Formula; Space group; Functional; Volume [Å³ per atom]
HfSeTe; F-43m; MACE-MPA-0 (machine-learned potential); 30.1
C2CsK; Pnma; HSE06; 27.6